Computed values

RaHfO3 [Pm-3m] by DFT-PBEsol → shear modulus (Hill average) 105.5 GPa, Young's modulus (Hill average) 261.4 GPa, elastic constant C11 324.6 GPa, elastic constant C12 88.11 GPa, elastic constant C44 97.74 GPa